At the r2SCAN level, LaAgPb (space group P6_3mc) shows a ⟨q_Bader⟩(La) of 1.49 e, a ⟨q_Bader⟩(Ag) of -0.61 e and a ⟨q_Bader⟩(Pb) of -0.87 e. According to r2SCAN+rVV10, La4GaNTe (space group Cmcm) has a ⟨q_Bader⟩(La) of 1.29 e, a ⟨q_Bader⟩(Ga) of -1.84 e, a ⟨q_Bader⟩(N) of -1.79 e and a ⟨q_Bader⟩(Te) of -1.53 e.